First-principles data

compound, symmetry, case, functional, result
MoSi2-type Ti2Pd, I4/mmm, "Nb replacing Ti, on 1 of 18 sublattice sites", r²SCAN+rVV10, density of states within about 0.4 eV of the Fermi level 0.707 states/eV per atom
TaMo2S3Se3, Cm, -, rVV10, density of states within about 0.4 eV of the Fermi level 0.400 states/eV per atom
AlSiTe, R-3m, "2D sheet, 1L nanosheet", rVV10, formation energy -0.19 eV/atom
Y2PtAl(110), P4/mmm, 12.5 Å thin film, HSE06 hybrid DFT, density of states within about 0.2 eV of the Fermi level 0.510 states/eV per atom